DFT results

Task: estimate the PBEsol result for CaTl₂As₂ (#194).
Answer: calculated VBM–CBM gap 0.0 eV

Q: What does WC give for SmScP2 (R-3m)?
A: The calculated VBM–CBM gap is 0.0 eV.